First-principles data

## Ag diffusion along the Σ5 (310)[001] symmetric tilt grain boundary in fcc Rh
RPBE results
remark: the same calculation in r2SCAN missed its lab check
energy of Ag in the substitutional position above its ground-state configuration there: 0.00 eV
relative stability of the Ag_Rh–V_Rh pair (energy above the most stable Ag state there): 1.01 eV
energy of interstitial or interstitialcy Ag above the most favourable Ag configuration there: 0.92 eV